{"formula": "layered hexagonal (held flat) AlN with Li on 4.17% of the cation sites and Ta on 4.17% of the cation sites", "case": "stress-free, one quasi-random Al44Li2Ta2N48 cell", "xc": "r2SCAN+rVV10", "average effective coordination number of N": 4.6, "average bond distance of N to its bonded neighbors [Å]": 1.950}
{"formula": "calcium and silicon co-doped AlN, hexagonal BN-like polymorph with planarity enforced, 16.7% and 16.7% of cation sites respectively", "case": "epitaxially strained to the (0001) plane of the wurtzite phase at 0% biaxial strain, single Al32Ca8Si8N48 SQS", "xc": "r2SCAN+rVV10", "average effective coordination number of N": 3.1, "average bond distance of N to its bonded neighbors [Å]": 1.816}